Calculated properties

SCAN gives Ca6HfS8 (space group Fm-3m) (+3% uniaxial strain along [111]) a computed electronic band gap of 2.65 eV. DFT (PBEsol) predicts that Ag4C4N4Te3S (space group Pm) has a computed electronic band gap of 1.54 eV. HSE06 hybrid DFT gives AgHg2LaBi2 (space group P-3m1) a computed electronic band gap of 0.00 eV. TPSS gives α-TiCr2 (+2.4% uniaxial strain along [111]) a computed electronic band gap of 0.00 eV.